First-principles data

Compound; Symmetry; Theory; Remark; Net magnetic moment [μB/atom]
normal spinel TiMg2O4; No. 227; r2SCAN; -; 0.00
Li2TiS2; P-3m1; r2SCAN; the magnetic order is undecided; 0.00